Computed values

compound & case & theory & remark & result \\
\hline
bare cobalt(0001) & reaction Ru(EtCp)(NC4H4) → C11H12NRu* + H* (by C-H scission; Ru(EtCp)(NC4H4) = (ethylcyclopentadienyl)(pyrrolyl)ruthenium), slab cell with a surface area of 0.84 nm² & optB88-vdW//r²SCAN+rVV10 & r2SCAN+rVV10 missed its lab check on barriers; a higher saddle may lie on the way; crowded by its periodic images & transition-state energy referenced to the reactants at infinite separation -1.45 eV \\
hydroxylated ZrO2(-111) in the monoclinic phase, with 4.5 bridging OH/nm² & reaction O-H* + HfCp2Cl2 → O-Hf(C5H5)Cl2* + CpH (HfCp2Cl2 = dichlorobis(cyclopentadienyl)hafnium), slab cell with a surface area of 1.33 nm² & r²SCAN+rVV10 & this method missed its lab check on barriers; a higher saddle may lie on the way; a lower path may exist; other bonds change too & transition-state energy referenced to the reactants at infinite separation -0.46 eV; largest barrier from any local minimum along the path 1.41 eV \\
bare Ru(0001) & reaction [C2F3O2]* + HfCl4 → Cl* + [C2F3O2]HfCl3* at a full inhibitor layer of CF3COOH (bound by CF3COOH → C2O2F3* + ½ H2; 6.3 per nm²), less one molecule per cell,, 1.57 nm² cell & optB88-vdW//r²SCAN+rVV10 & not checked against measurements; the top may be a constrained point on the way into the layer & transition-state energy referenced to the reactants at infinite separation 0.70 eV \\
bare tungsten(110) & reaction WCl5 → WCl4* + Cl* at a full inhibitor layer of bis(dimethylamino)dimethylsilane (bound by SiMe2(NMe2)2 → SiC4H12N* + C2H6N*; 1.3 per nm²), slab cell with a surface area of 1.48 nm² & r²SCAN+rVV10 & not checked against measurements; the top may be a constrained point on the way into the layer & transition-state energy referenced to the reactants at infinite separation -1.45 eV \\
amorphous Si3N4 with 4.3 NH2 and 4.3 NH per nm² & reaction RuO4 → RuO4* (in which the surface's Si-N bond parts) at a full inhibitor layer of benzotriazole (bound by benzotriazole + NH2* → C6H4N3* + NH3; 3.4 per nm²), 1.16 nm² cell & rev-vdW-DF2//r²SCAN+rVV10 & not checked against measurements; a structure isn't fully relaxed; from a constrained structure, not a true saddle; its edge-sharing tetrahedra may be unusually reactive; one patch of a glass that a learned potential made; the slab has a lower form & transition-state energy referenced to the reactants at infinite separation 2.92 eV; ETS − EIS, with the adsorbed state as initial state (IS) 3.44 eV; ΔETS, inhibited minus uninhibited surface, each at its best site 2.59 eV \\
methylated amorphous SiO2 with 2.8 Si-CH3/nm² and 1.4 OH/nm² (model of SiOCH) & reaction O-H* + Ru(EtCp)2 → O-Ru(EtCp)* + EtCpH (Ru(EtCp)2 = bis(ethylcyclopentadienyl)ruthenium) at a full inhibitor layer of HCOOH (bound by HCOOH + OH* → CHO2* + H2O; 1.4 per nm²), less one molecule per cell,, slab cell with a surface area of 1.45 nm² & r²SCAN+rVV10 & not checked against measurements; one patch of a glass that a learned potential made; the slab may have a lower form & transition-state energy referenced to the reactants at infinite separation 1.84 eV; ETS − EIS, with the adsorbed state as initial state (IS) 2.50 eV; ΔETS, inhibited minus uninhibited surface, each at its best site 0.66 eV; adsorbed-product state energy with respect to the isolated reactants 1.08 eV; net reaction energy with reactants and products at infinite separation 2.52 eV \\
bare copper(111) & reaction [C4H10N]* + HfCp(NMe2)3 → NMe2* + [C4H10N]Hf(C5H5)(NMe2)2 (HfCp(NMe2)3 = (cyclopentadienyl)tris(dimethylamido)hafnium) at a full inhibitor layer of butylamine (bound by BuNH2 → C4H10N* + ½ H2; 6.1 per nm²), less one molecule per cell,, slab cell with a surface area of 1.48 nm² & optB88-vdW//r²SCAN+rVV10 & not checked against measurements; a higher saddle may lie on the way; an inhibitor lifts off the surface, over an unknown barrier; from a constrained structure, not a true saddle; includes a rearrangement of the surface; the top may be a constrained point on the way into the layer & transition-state energy referenced to the reactants at infinite separation 1.84 eV; ETS − EIS, with the adsorbed state as initial state (IS) 2.62 eV \\
model native oxide of Mo: a-MoO3, 4.1 OH nm⁻² & reaction O-H* + MoO2Cl2 → O-MoO2Cl* + HCl at a full inhibitor layer of (dimethylamino)trimethylsilane (bound by SiMe3(NMe2) + H* → SiC3H9* + C2H7N; 2.7 per nm²), less one molecule per cell,, slab cell with a surface area of 1.46 nm² & r²SCAN+rVV10 & not checked against measurements; from a constrained structure, not a true saddle; one patch of a glass that a learned potential made & transition-state energy referenced to the reactants at infinite separation -0.22 eV; ETS − EIS, with the adsorbed state as initial state (IS) 0.75 eV; ΔETS, inhibited minus uninhibited surface, each at its best site -0.25 eV \\